Computed values

Formula; Space group; System; Functional; Remark; Binding energy to the dislocation (positive = attractive) at a Fermi level 0.53 eV above the VBM [eV]; Binding energy to the dislocation (positive = attractive) at a Fermi level 2.23 eV above the VBM [eV]
SiC; F-43m; V on Si's site at the C core of the 30° Shockley partial, Burgers vector 1/6⟨112⟩, line along ⟨110⟩, glide plane (111), core structure: glide set, with its core atoms paired along the line, one defect per 12.3 Å of line; HSE06 on r2SCAN geometries; the same calculation in r2SCAN missed its lab check in Si; 0.40; 0.92